DFT results

Sc3NiZn2 (space group C2/m), Fe substituting for Ni, 1 in 4 | r2SCAN meta-GGA | density of states within about 0.4 eV of the Fermi level 0.656 states/eV per atom
TaTe2, V substituting for Ta in a sheet, 1 in 12 | PET-OMat-S (machine-learned potential) | substitution energy -0.03 eV
Co2Cu2Al (space group I4/mmm), (001) surface, 7.1 Å thin film | PBEsol+DMFT | largest lasting moment of a d shell in the paramagnet 0.546 μB | largest instantaneous moment of a d shell 1.430 μB | mass enhancement of the quasiparticles 1.833
Li2BeGeSe4 (space group I-4) | vdW-DF3-opt2 | formation energy -0.85 eV per atom
Co4Ga3Ge (space group R3), As substituting for Ge, 1 of 4 replaced | r2SCAN meta-GGA (remark: doubtful: two programs disagree under PBEsol) | net spin moment of the cell 11.98 μB
Ga2AlP2Sb (space group Fmmm) | r²SCAN-L | calculated band gap 0.00 eV
WSTe (space group Pmma), sheet, 3 layers | r2SCAN meta-GGA | electron affinity 3.84 eV
orthorhombic copper metagermanate, vanadium substituting for Ge, 1 of 8 replaced | r²SCAN+rVV10 (remark: not the ground state) | substitution energy -2.16 eV